DFT results

Na2PdCl6 (R-3), sheet, 4 layers / r2SCAN+D3(BJ) / cleaving energy 0.25 J/m2
monoclinic CaGa4O7 (#15), beryllium replacing gallium (site 2 of 2), 1 out of 8 / GGA-PBEsol / substitution energy 1.00 eV
monoclinic Pb5S2SnTe4 (#6), sodium replacing lead (site 3 of 5), 1 out of 10 / HSE / theoretical widest DOS gap near the Fermi level E_F 0.779 eV / theoretical E_LUMO − E_HOMO 0.000 eV
trigonal Fe5Sn (#164) / r²SCAN / density of states within about 0.2 eV of the Fermi energy 0.524 states/eV per atom / spin polarization around the Fermi energy -34.59 % / maximum spin magnetic moment on a single atom 2.880 μ_B